Computed values

HSE06 run on SrCaHf2O6 (Pmc21) finished: high-frequency dielectric constant ε∞ = 3.87, refraction index = 1.97, optical anisotropy Δn = 0.008, normal-incidence reflectance below the band gap = 0.106, electronic dipole polarizability = 15.4 Å³ per formula unit
HSE06 run on tetragonal Cu2CdO4 (I41/amd) finished: high-frequency dielectric constant ε∞ = 5.53, refraction index = 2.35, optical anisotropy Δn = 0.765, normal-incidence reflectance below the band gap = 0.162, electronic dipole polarizability = 12.3 Å³ per formula unit
HSE06 run on orthorhombic K2AuBi (Cmcm) finished: high-frequency dielectric constant ε∞ = 7.78, refraction index = 2.79, optical anisotropy Δn = 0.765, normal-incidence reflectance below the band gap = 0.223, electronic dipole polarizability = 22.7 Å³ per formula unit
r2SCAN run on monoclinic SrNb2V2O11 (Cm) (remark: has imaginary modes) finished: high-frequency dielectric constant ε∞ = 4.54, refraction index = 2.13, optical anisotropy Δn = 0.175, normal-incidence reflectance below the band gap = 0.130, electronic dipole polarizability = 30.6 Å³ per formula unit, largest ωLO among the polar modes = 1013 cm^-1